Within ωB97X-D3(BJ), the gas-phase oxidative addition IrCp(CO) + GeH4 → IrH(GeH3)Cp(CO) is found to have an atomic charge of Ir in the first reactant from Hirshfeld population analysis of 0.03 e, a reacting Ge-H bond distance in reactant 2 of 1.53 Å, a MBO of the reacting Ge–H bond in reactant 2 of 0.96 and a Hirshfeld charge of the germanium atom in the second reactant of 0.24 e.